Simulation summary

| Formula | System | Theory | Remark | q(EF = E_VBM), GaAs [e] | Stable charge q at the GaAs conduction-band edge Fermi level position [e] |
|---|---|---|---|---|---|
| V_O–H complex near the interface of Al2O3 with As-terminated GaAs(001) | in amorphous Al2O3, 1.8 Å from interface 1, where the upper (001) face of GaAs, terminated by As, meets Al2O3 | HSE06 | one site in one model; shallow levels aren't counted | 1 | -1 |
| HfO2/GaAs(110) interface with a nearby arsenic vacancy | site 0.9 Å inside GaAs from interface 1, where the upper (110) face of GaAs meets HfO2, with 3 Ga and 1 Hf nearest neighbours | TASK | one site in one model; shallow levels aren't counted; includes a wider rearrangement of the stack; the defect moves or rebonds away from this site | 1 | -3 |